First-principles data

[MACE-MPA-0 (machine-learned potential)] Nb2VAu2 (I4/mmm) (remark: without LO-TO splitting): highest zone-center phonon frequency = 184 cm⁻¹
[PBEsol] Sn2Si3C3 (Pm), +1% (100) biaxial strain (remark: without LO-TO splitting): highest zone-center phonon frequency = 1021 cm⁻¹
[PET-OMAD-S (machine-learned potential)] V3Cr2W7 (Immm), +1.2% (100) biaxial strain (remark: without LO-TO splitting): highest zone-center phonon frequency = 294 cm⁻¹
[GAM] ordered Hf0.25Zr0.75O2 (P2/m) (remark: without LO-TO splitting): highest zone-center phonon frequency = 746 cm⁻¹
[PBEsol] HfZrMoRh (P4mm), at 9 GPa (remark: doubtful: differences from other cells or methods may come from unequal k-meshes, smearings or other settings; without LO-TO splitting): highest zone-center phonon frequency = 232 cm⁻¹
[HSE06] ordered FeSn0.5Ge0.5 (P4/mmm) (remark: without LO-TO splitting): highest zone-center phonon frequency = 306 cm⁻¹
[SevenNet-l3i5 (machine-learned potential)] RuPd5 (P-62m) (remark: without LO-TO splitting): highest zone-center phonon frequency = 201 cm⁻¹
[PBEsol] NaLiGa2S4 (I-4) (remark: without LO-TO splitting): highest zone-center phonon frequency = 362 cm⁻¹